Calculated properties

crystal & symmetry & theory & result \\
\hline
Ca₃Au₂Zn₄ & C2/m & r2SCAN & ε2^inter(3 eV) 5.0; ε2^inter(5 eV) 5.9 \\
VCrB2 & Amm2 & r2SCAN & ε2^inter(0.5 eV) 50; ε2^inter(0.75 eV) 37; ε2^inter(1 eV) 33; ε2^inter(1.25 eV) 31; ε2^inter(1.5 eV) 30; ε2^inter(2 eV) 20 \\
Sr₅In₂Al₃Sn & P-6m2 & r2SCAN & ε2^inter(0.5 eV) 20; ε2^inter(0.75 eV) 18; ε2^inter(1 eV) 24; ε2^inter(1.25 eV) 30; ε2^inter(1.5 eV) 28; ε2^inter(2 eV) 19 \\
TaSi & Immm & r2SCAN & ε2^inter(0.5 eV) 46; ε2^inter(0.75 eV) 36; ε2^inter(1 eV) 31; ε2^inter(1.25 eV) 27; ε2^inter(1.5 eV) 26; ε2^inter(2 eV) 22 \\
Ti₃CO & C2/c & r2SCAN & ε2^inter(0.5 eV) 72; ε2^inter(0.75 eV) 53; ε2^inter(1 eV) 39; ε2^inter(1.25 eV) 28; ε2^inter(1.5 eV) 26; ε2^inter(2 eV) 21 \\
Ti6Ir5Zn & C2/m & r2SCAN & ε2^inter(0.5 eV) 28; ε2^inter(0.75 eV) 32; ε2^inter(1 eV) 36; ε2^inter(1.25 eV) 41; ε2^inter(1.5 eV) 38; ε2^inter(2 eV) 28 \\
Mg₆Au₂Al & Immm & r2SCAN & ε2^inter(0.5 eV) 176; ε2^inter(0.75 eV) 115; ε2^inter(1 eV) 84; ε2^inter(1.25 eV) 50; ε2^inter(1.5 eV) 33; ε2^inter(2 eV) 16 \\
V₂CuSn & P4/mmm & r2SCAN & ε2^inter(3 eV) 17; ε2^inter(5 eV) 11 \\